Calculated properties

1. hexagonal NaBeAs [P63/mmc], ε_biax = -1% in the (10-10) plane: r2SCAN meta-GGA static permittivity 10.7
2. matlockite-type BaFBr [P4/nmm]: DFT (PBEsol) static permittivity 9.0
3. rhombohedral Li4NCl [R-3m], ε_biax = +1.5% in the (10-10) plane: DFT (PBEsol) static permittivity 9.9
4. Cu2CdSiS2Se2 [Fmm2]: DFT (PBEsol) (remark: doubtful) static permittivity 11.7